Calculated properties

TiTeSe4O12 in P-1, #2 by MACE-MPA-0 (machine-learned potential) -> Voigt–Reuss–Hill shear modulus 18.65 GPa, VRH-averaged elastic modulus E 47.58 GPa, maximum phonon frequency at Γ (simulation cell) 818.9 1/cm, isotropic Poisson ratio (VRH) 0.275, polycrystalline longitudinal elastic wave velocity v_l 3.926 km/s, isotropic aggregate V_S 2.186 km/s
CaNiSi2 in P63/mmc by SevenNet-0 (machine-learned potential) -> Voigt–Reuss–Hill shear modulus 20.56 GPa, VRH-averaged elastic modulus E 56.33 GPa, C11 120.9 GPa, C12 85.48 GPa, C13 52.26 GPa, C33 73.46 GPa
MnNi2 in I41/amd by MEAM (force field) -> Voigt–Reuss–Hill shear modulus 65.87 GPa, VRH-averaged elastic modulus E 175.0 GPa, C11 230.4 GPa, C12 141.2 GPa, C13 139.5 GPa, C33 229.0 GPa
SnGa8Ca4Ge3 in I4/mmm, #139 by PET-MAD-S 1.6 (machine-learned potential) -> Voigt–Reuss–Hill shear modulus 28.07 GPa, VRH-averaged elastic modulus E 69.69 GPa, maximum phonon frequency at Γ (simulation cell) 229.7 1/cm, isotropic Poisson ratio (VRH) 0.241, polycrystalline longitudinal elastic wave velocity v_l 3.927 km/s, isotropic aggregate V_S 2.293 km/s
CuAu4Pd3 in C2/m, #12 by EAM (force field) -> Voigt–Reuss–Hill shear modulus 38.59 GPa, VRH-averaged elastic modulus E 107.6 GPa, isotropic Poisson ratio (VRH) 0.394, polycrystalline longitudinal elastic wave velocity v_l 3.758 km/s, isotropic aggregate V_S 1.569 km/s, elastic Debye temperature θ_D 211.9 K
Pd9TaSb2 in P4/mmm, #123 by PET-OMat-S (machine-learned potential) -> Voigt–Reuss–Hill shear modulus 40.69 GPa, VRH-averaged elastic modulus E 111.9 GPa, C11 208.4 GPa, C12 137.1 GPa, C13 120.2 GPa, C33 181.6 GPa
TiZrSi in P4/nmm, #129 by PET-OMAD-S (machine-learned potential) -> Voigt–Reuss–Hill shear modulus 59.47 GPa, VRH-averaged elastic modulus E 153.6 GPa, C11 160.2 GPa, C12 117.2 GPa, C13 76.41 GPa, C33 248.5 GPa
Co2Ti2Y in I4/mmm, #139 by SevenNet-0 (machine-learned potential) (remark: doubtful: it relaxed to a cell whose proportions differ from the given one's by over 8%) -> Voigt–Reuss–Hill shear modulus 29.88 GPa, VRH-averaged elastic modulus E 83.07 GPa, C11 144.2 GPa, C12 107.8 GPa, C13 112.4 GPa, C33 193.1 GPa
Zn2CdSSe2 in Cm, #8 by GGA-PBEsol -> Voigt–Reuss–Hill shear modulus 24.65 GPa, VRH-averaged elastic modulus E 65.49 GPa, isotropic Poisson ratio (VRH) 0.329, polycrystalline longitudinal elastic wave velocity v_l 4.301 km/s, isotropic aggregate V_S 2.173 km/s, elastic Debye temperature θ_D 255.2 K
Cu3Au-type Ni3Mn by PET-OMat-S (machine-learned potential) -> Voigt–Reuss–Hill shear modulus 90.45 GPa, VRH-averaged elastic modulus E 232.0 GPa, C11 246.6 GPa, C12 143.7 GPa, C44 131.9 GPa, isotropic Poisson ratio (VRH) 0.283
Ti3Zr2Ge4 in P21/c, #14 by SevenNet-0 (machine-learned potential) -> Voigt–Reuss–Hill shear modulus 39.98 GPa, VRH-averaged elastic modulus E 107.8 GPa, isotropic Poisson ratio (VRH) 0.348, polycrystalline longitudinal elastic wave velocity v_l 5.115 km/s, isotropic aggregate V_S 2.471 km/s, elastic Debye temperature θ_D 319.3 K
CuRb2Cs3Sb2 in R-3m, #166 by HSE -> Voigt–Reuss–Hill shear modulus 6.49 GPa, VRH-averaged elastic modulus E 16.77 GPa, C11 26.82 GPa, C12 10.24 GPa, C13 3.09 GPa, C33 34.77 GPa
AlSI in Pmn21, #31 by r2SCAN+D3(BJ) -> Voigt–Reuss–Hill shear modulus 12.70 GPa, VRH-averaged elastic modulus E 30.89 GPa
Pd6Cu2Ge in C2/m by PET-OMat-S (machine-learned potential) -> Voigt–Reuss–Hill shear modulus 42.11 GPa, VRH-averaged elastic modulus E 115.4 GPa, isotropic Poisson ratio (VRH) 0.371, polycrystalline longitudinal elastic wave velocity v_l 4.391 km/s, isotropic aggregate V_S 1.991 km/s, elastic Debye temperature θ_D 273.7 K
Cu2Ti in P6/mmm, #191 by PET-OMat-S (machine-learned potential) -> Voigt–Reuss–Hill shear modulus 60.93 GPa, VRH-averaged elastic modulus E 159.1 GPa, C11 245.6 GPa, C12 97.45 GPa, C13 65.31 GPa, C33 280.0 GPa
BiFe2Sb3F16 in Cm, #8 by PET-OMat-S (machine-learned potential) -> Voigt–Reuss–Hill shear modulus 15.98 GPa, VRH-averaged elastic modulus E 41.17 GPa, maximum phonon frequency at Γ (simulation cell) 517.3 1/cm, mixing enthalpy with respect to C2/m FeBi2F8 and C2/m FeSb2F8 6.930 meV per atom, isotropic Poisson ratio (VRH) 0.288, polycrystalline longitudinal elastic wave velocity v_l 3.351 km/s
MnNi3Sn8 in P422 by MACE-MPA-0 (machine-learned potential) -> Voigt–Reuss–Hill shear modulus 32.14 GPa, VRH-averaged elastic modulus E 84.41 GPa, maximum phonon frequency at Γ (simulation cell) 167.5 1/cm, mixing enthalpy with respect to I4/mcm NiSn2 and I4/mcm MnSn2 15.51 meV per atom, isotropic Poisson ratio (VRH) 0.313, polycrystalline longitudinal elastic wave velocity v_l 3.778 km/s
SnS2 in Fd-3m by GGA-PBEsol -> Voigt–Reuss–Hill shear modulus 27.07 GPa, VRH-averaged elastic modulus E 66.62 GPa, C11 66.16 GPa, C12 28.66 GPa, C44 34.63 GPa, isotropic Poisson ratio (VRH) 0.230
Zn6GeO8 in Fm-3m, #225 by rigid-ion Morse (force field) -> Voigt–Reuss–Hill shear modulus 94.59 GPa, VRH-averaged elastic modulus E 237.8 GPa, C11 261.8 GPa, C12 113.7 GPa, C44 111.4 GPa, maximum phonon frequency at Γ (simulation cell) 829.3 1/cm
HgSr2P2 in Cmc21, #36 by GGA-PBEsol -> Voigt–Reuss–Hill shear modulus 29.07 GPa, VRH-averaged elastic modulus E 72.87 GPa, isotropic Poisson ratio (VRH) 0.253
AlB2-type YB2 in P6/mmm by PET-OMat-S (machine-learned potential) -> Voigt–Reuss–Hill shear modulus 147.3 GPa, VRH-averaged elastic modulus E 332.8 GPa, C11 333.2 GPa, C12 36.01 GPa, C13 73.59 GPa, C33 315.4 GPa
Rh4Ni in Immm by PET-OMat-S (machine-learned potential) -> Voigt–Reuss–Hill shear modulus 122.4 GPa, VRH-averaged elastic modulus E 313.0 GPa, isotropic Poisson ratio (VRH) 0.278, polycrystalline longitudinal elastic wave velocity v_l 5.863 km/s, isotropic aggregate V_S 3.249 km/s, elastic Debye temperature θ_D 452.9 K
PtZr2Mg in P4mm, #99 by PET-OMAD-S (machine-learned potential) -> Voigt–Reuss–Hill shear modulus 44.46 GPa, VRH-averaged elastic modulus E 114.9 GPa, C11 153.2 GPa, C12 84.61 GPa, C13 75.07 GPa, C33 93.12 GPa
HfIn2SiO7 in Cm, #8 by MACE-MPA-0 (machine-learned potential) -> Voigt–Reuss–Hill shear modulus 41.31 GPa, VRH-averaged elastic modulus E 110.4 GPa, maximum phonon frequency at Γ (simulation cell) 970.9 1/cm, isotropic Poisson ratio (VRH) 0.336, polycrystalline longitudinal elastic wave velocity v_l 5.331 km/s, isotropic aggregate V_S 2.651 km/s
CuAg3 in P-6m2, #187 by PET-OMAD-S (machine-learned potential) -> Voigt–Reuss–Hill shear modulus 32.01 GPa, VRH-averaged elastic modulus E 88.23 GPa, C11 167.1 GPa, C12 111.0 GPa, C13 84.90 GPa, C33 191.4 GPa
In2TeS4 in I4/m by PET-OMat-S (machine-learned potential) -> Voigt–Reuss–Hill shear modulus 10.53 GPa, VRH-averaged elastic modulus E 25.37 GPa, C11 38.16 GPa, C12 -10.08 GPa, C13 4.66 GPa, C33 67.85 GPa
MoSnO4 in I41md, #109 by PET-OMat-S (machine-learned potential) (remark: not the ground state) -> Voigt–Reuss–Hill shear modulus 73.99 GPa, VRH-averaged elastic modulus E 196.9 GPa, C11 386.6 GPa, C12 15.91 GPa, C13 145.3 GPa, C33 386.7 GPa
GaCd2LiTe4 in I-42m, #121 by GGA-PBEsol -> Voigt–Reuss–Hill shear modulus 13.52 GPa, VRH-averaged elastic modulus E 35.94 GPa, C11 46.89 GPa, C12 27.83 GPa, C13 30.21 GPa, C33 46.22 GPa
Hg2SeS in P21/m by rev-vdW-DF2 -> Voigt–Reuss–Hill shear modulus 9.71 GPa, VRH-averaged elastic modulus E 25.27 GPa, maximum phonon frequency at Γ (simulation cell) 301.7 1/cm, isotropic Poisson ratio (VRH) 0.302
La3RhIn3Sn2 in P-62m by PET-OMat-S (machine-learned potential) -> Voigt–Reuss–Hill shear modulus 31.74 GPa, VRH-averaged elastic modulus E 80.98 GPa, C11 89.30 GPa, C12 43.44 GPa, C13 42.56 GPa, C33 107.3 GPa
Hf3GeCN in P-3m1, #164 by PET-OMAD-S (machine-learned potential) -> Voigt–Reuss–Hill shear modulus 99.34 GPa, VRH-averaged elastic modulus E 250.9 GPa, C11 293.2 GPa, C12 102.6 GPa, C13 128.5 GPa, C33 280.7 GPa
GaIn2PAs2 in Pm, #6 by GGA-PBEsol -> Voigt–Reuss–Hill shear modulus 31.31 GPa, VRH-averaged elastic modulus E 80.35 GPa, maximum phonon frequency at Γ (simulation cell) 328.0 1/cm, mixing enthalpy with respect to Pm In3PAs2 and Pm Ga3PAs2 18.95 meV per atom, isotropic Poisson ratio (VRH) 0.283, empirically estimated Vickers hardness 4.728 GPa